formula  symmetry  theory  net magnetization [Bohr magnetons per atom]
HfAl2  Cmmm  r²SCAN  0.0
Zr5TaC6  C2/m  r²SCAN  0.0
PdAlO4  I41md  r²SCAN  0.2
CuCdAlS3  Cm  r2SCANh  0.0
Zr2ON2  Fddd  r²SCAN  0.0
CsAgTe  Pmma  r²SCAN  0.0
Cu3POSe3  Cm  HSE06  0.0
SrNiO3  R-3m  r2SCAN+U  0.0
InCl  Ibam  r2SCAN+rVV10  0.0
V2B5  P6/mmm  r²SCAN  0.0
WSiO5  C2/c  r2SCAN+rVV10  0.0
Ti6CO2  P-31m  r²SCAN  0.0
Si35C37  Pm  HSE06  0.0
Ta4PtZn2  Immm  r²SCAN  0.0
InVO4-V  -  r²SCAN  0.0
Cd4Te2SeS  Pm  r2SCAN+rVV10  0.0